Calculated properties

Q: What does PBEsol give for WMo2O6(100) [P42/mnm, tetragonal] (7.4 Å film)?
A: The surface energy is 1.58 J/m².

Q: What does PET-OMat-S (machine-learned potential) give for Hf2MnRh(110) [P4/mmm, tetragonal] (11.2 Å film)?
A: The surface energy is 2.04 J/m².

Q: What does PBEsol give for Sc4RhNi2(0001) [R-3m, rhombohedral] (7.2 Å film)?
A: The surface energy is 1.10 J/m².

Task: estimate the TM result for LaCoPdP2(110) [P4/nmm, tetragonal] (4.1 Å film).
Answer: density of states within about 0.2 eV of the Fermi level 0.509 states/eV per atom

Task: estimate the MACE-MPA-0 (machine-learned potential) result for Sc4GaC2Sb [P-6m2, hexagonal].
Answer: lowest optical phonon at the zone centre (negative if imaginary) 58.78 cm⁻¹

Task: estimate the HSE06 result for TiCrAlC [P-6m2].
Answer: density of states within about 0.4 eV of the Fermi level 0.454 states/eV per atom

Q: What does PBEsol give for fluorine-site oxygen (OF) in cubic titanium trifluoride (1 in 24)?
A: The density of states within about 0.4 eV of the Fermi level is 0.522 states/eV per atom, the spin polarisation near the Fermi level is 81.27 %, the net spin moment of the cell is 7 μB and the largest spin moment on one atom is 0.754 μB.

Task: estimate the HSE06 result for BaGa [I4/mmm, tetragonal] (remark: doubtful: the cells may differ in a second way, such as a distortion that only some of them made, so their differences needn't come from the stated change).
Answer: density of states within about 0.4 eV of the Fermi level 0.645 states/eV per atom

Q: What does AM05 give for germanium-site tin (SnGe) in thortveitite-type scandium pyrogermanate (1 in 6) (remark: doubtful: it includes the strain energy of another functional's geometry)?
A: The substitution energy is 1.13 eV.

Q: What does r2SCAN give for Mg2Pd3Sn3 [P63/mcm, hexagonal]?
A: The density of states within about 0.4 eV of the Fermi level is 0.331 states/eV per atom.

Task: estimate the r2SCAN result for the (110) surface of MgY2Se3 [I4/mmm] (11.2 Å film).
Answer: surface energy 0.52 J/m²

Task: estimate the HSE06 result for a neutral H interstitial in K2CdPbO4 [P2/m] (32-atom cell).
Answer: calculated gap between filled and empty levels 0.000 eV

Q: What does r2SCAN give for In5NAs3Sb [R3m, rhombohedral]?
A: The density of states within about 0.2 eV of the Fermi level is 0.087 states/eV per atom.

Task: estimate the r2SCAN result for iridium pernitride(001) [P21/c, monoclinic] (4.6 Å film).
Answer: mean distance to the nearest neighbour 1.535 Å, distance between the film's outermost nuclei 2.810 Å and shortest distance between two atoms 1.287 Å

Task: estimate the vdW-DF3-opt1 result for ZrPt8(110) [I4/mmm, tetragonal] (11.9 Å film).
Answer: density of states within about 0.2 eV of the Fermi level 1.028 states/eV per atom

Task: estimate the PBEsol result for platinum-site tin (SnPt) in damiaoite (PtIn2) (1 in 8).
Answer: substitution energy 1.59 eV